Calculations on the (010) face of Ba2GeNAs [P21/m] (8.4 Å film) with LDA yield an electron affinity of 2.42 eV.
With r2SCAN+rVV10, we obtain for a neutral Sn vacancy defect in Sc3RhIn3Sn2 [P31m] (27-atom cell) a D(E) averaged from about 0.4 eV below to about 0.4 eV above EF of 0.450 states/eV per atom.
With GGA-PBEsol, we obtain for Ru replacing Ir (next to 4 Ir and 8 Nb) in Nb3Ir4Zn [P4/mmm] (1 in 16) a substitutional energy of 0.86 eV.
With r²SCAN, we obtain for As replacing Se (site 1 of 3) in ordered Cd0.875Zn0.125S0.625Se0.375 [P3m1] (1 in 9) a substitutional energy of 2.13 eV.
With rMS-RPBEl, we obtain for Sr2GeAsSb [P-1] (remark: doubtful: it includes the strain energy of another functional's geometry) a ΔHf of -0.76 eV per atom.
With GGA-PBEsol, we obtain for Rb3Ag3SbSe8 [P1] (middle pair) a calculated largest spacing between adjacent energy levels near the Fermi level of 0.292 eV and a calculated energy gap between occupied and unoccupied states of 0.292 eV.
With SevenNet-0 (machine-learned potential), we obtain for Sb replacing Si in Mg2Si (magnesium silicide) [Fm-3m] (1 in 16) a substitutional energy of -0.49 eV.
With r2SCAN+D3(BJ)-ATM, we obtain for MoSi7C8 [I-4m2] a D(E) averaged from about 0.4 eV below to about 0.4 eV above EF of 0.074 states/eV per atom, a DOS spin polarization near EF of 52.29 % and a maximum spin magnetic moment on a single atom of 1.095 Bohr magnetons.
Calculations on the (001) face of Sr5Ca2 [C2/c] (5.3 Å film) with v2-sregTM yield a D(E) averaged from about 0.2 eV below to about 0.2 eV above EF of 1.246 states/eV per atom.
Calculations on the (11-20) face of ordered Sr0.25Ca0.75Cu [P3m1] (8.3 Å film) with HSE (remark: doubtful) yield a D(E) averaged from about 0.2 eV below to about 0.2 eV above EF of 0.503 states/eV per atom.
Calculations on I replacing Te (site 3 of 4) in WMo2VTe8 [Pmm2] (1 in 16) with rVV10 yield a D(E) averaged from about 0.4 eV below to about 0.4 eV above EF of 0.302 states/eV per atom, a DOS spin polarization near EF of -9.99 %, a M_tot per cell of 0.615 Bohr magnetons and a maximum spin magnetic moment on a single atom of 0.524 Bohr magnetons.
With GGA-PBEsol, we obtain for the (10-10) surface of BaPdO3 [P63mc] (19.6 Å film) an ionisation energy of 3.85 eV.
Calculations on ordered Ba0.25Sr0.5Ca0.25Zr0.5Ti0.5O3 [R3m] with LAK (remark: doubtful: it includes the strain energy of another functional's geometry) yield a mixing energy relative to BaSr3Zr2Ti2O12 and BaCa3Zr2Ti2O12 in the R3m structure of 0.867 meV per atom.
With GGA-PBEsol, we obtain for Si replacing Sb in PdNiSb [F-43m] (1 in 8) a substitutional energy of 0.35 eV.
With r²SCAN, we obtain for N substituting for O (next to 1 Nb) in ZrNbO4F [P2221] (1 in 16) an a-axis lattice constant of 4.151 Å, a b lattice parameter of 6.211 Å, a unit cell dimension c of 7.275 Å, an average distance from the impurity site to its closest neighbour of 1.878 Å and a lattice volume change on a per-atom basis of 0.501 %.
Calculations on neutral Sn on the Pb site (site 3 of 6) in ordered Pb3SnSe3.5Te0.5 [Pm] (32-atom cell, from the pure elements) with HSE (remark: doubtful: it includes the strain energy of another functional's geometry) yield an E_form of 0.40 eV.